Calculated properties

| Crystal | Symmetry | Method | Result |
|---|---|---|---|
| V2CoRh5 | Pbam | r²SCAN | Co quadrupolar coupling constant CQ (absolute value) 32.1 MHz; highest zero-field quadrupole resonance frequency of the Co nuclei 6.85 MHz |
| trigonal BaInGe | P3m1 | r²SCAN | real part of the dielectric function at 633 nm 6.0; imaginary part of the dielectric constant at a wavelength of 633 nm 17 |
| rhombohedral Cs3Rb3MnCl8 | R-3m | r2SCAN+U+rVV10 | hull distance 59 meV atom⁻¹; mass density 2.89 g/cm3 |
| tetragonal Fe3RuRh12 | P4/mmm | r²SCAN | iron 3d density of states at the Fermi energy per eV per iron atom 0.42; ruthenium 4d density of states at the Fermi energy per eV per ruthenium atom 1.32; rhodium 4d density of states at the Fermi energy per eV per rhodium atom 0.81 |